At the PBE+U level, CdV2O4 (I41/a) shows an E_form of -2.2 eV/atom.
At the r2SCAN meta-GGA level, Sn2Ge2SeS2Te (P1, #1) (remark: doubtful: it includes the strain energy of another functional's geometry) shows an E_form of -0.2 eV/atom.